Simulation summary

SrTi2Ir3 in #123 | DFT (PBEsol) | bulk elastic modulus 147 GPa
SnC6Si in P3m1 | HSE06 hybrid DFT | bulk elastic modulus 219 GPa
Pt2AuIn in P4/mmm | r2SCAN meta-GGA | bulk elastic modulus 191 GPa
TaVB4 in P6/mmm | PET-OMAD-S (machine-learned potential) | bulk elastic modulus 254 GPa
Ca4GaP in P4/mmm | DFT (PBEsol) | bulk elastic modulus 37 GPa
Al2B3N4As in Imm2 | PET-OMAD-S (machine-learned potential) | bulk elastic modulus 223 GPa
Al3As3Si3Se2S in #157 | rVV10 | bulk elastic modulus 34 GPa
Ti2W3C2N3 in #187 | DFT (PBEsol) | bulk elastic modulus 337 GPa
V3InC2 in #194 | PET-MAD-S 1.6 (machine-learned potential) | bulk elastic modulus 165 GPa
Zr3Mn2Pd in #123 | DFT (PBEsol) | bulk elastic modulus 163 GPa
TaAgCo4 in #216 | PET-OMat-S (machine-learned potential) | bulk elastic modulus 179 GPa
TaV3CN in #8 | DFT (PBEsol) | bulk elastic modulus 246 GPa
Mg2HgZn3Se6 in #156 | PET-OMat-S (machine-learned potential) | bulk elastic modulus 48 GPa
Au3Cu2In in #187 | DFT (PBEsol) | bulk elastic modulus 138 GPa
Rb2AlF6 in #164 | SevenNet-l3i5 (machine-learned potential) | bulk elastic modulus 24 GPa
Ca2Ni3As in R-3m | HSE06 hybrid DFT | bulk elastic modulus 92 GPa
ScMnCo4 in #216 | MACE-MPA-0 (machine-learned potential) | bulk elastic modulus 123 GPa
Ga3AlN2SbP in #8 | DFT (PBEsol) | bulk elastic modulus 96 GPa
Cs2CdZrO4 in #82 | DFT (PBEsol) | bulk elastic modulus 41 GPa
Cu2HgTiSe4 in #121 | PET-OMat-S (machine-learned potential) | bulk elastic modulus 59 GPa
AuScS2 in #166 | DFT (PBEsol) | bulk elastic modulus 70 GPa
HfFe5 in F-43m | PET-OMat-S (machine-learned potential) | bulk elastic modulus 160 GPa
InFeVBr6 in #149 | SevenNet-l3i5 (machine-learned potential) (remark: not the ground state) | bulk elastic modulus 19 GPa
TiV2Si6 in C222 | DFT (PBEsol) | bulk elastic modulus 176 GPa
ordered In0.25Al0.75P0.75Sb0.25 in #156 | MACE-MPA-0 (machine-learned potential) | bulk elastic modulus 73 GPa
LaAgGa2 in #166 | PET-OMAD-S (machine-learned potential) | bulk elastic modulus 66 GPa
ScInS2 in #166 | MACE-MPA-0 (machine-learned potential) | bulk elastic modulus 38 GPa
TaAuPtPd in #119 | DFT (PBEsol) | bulk elastic modulus 249 GPa
GaAl4PAs4 in Imm2 | DFT-LDA | bulk elastic modulus 77 GPa
CdSc2O in #160 | MACE-MPA-0 (machine-learned potential) | bulk elastic modulus 111 GPa
Hf3ZrCN3 in #221 | DFT (PBEsol) | bulk elastic modulus 273 GPa
HfIrCo4 in F-43m | DFT (PBEsol) | bulk elastic modulus 243 GPa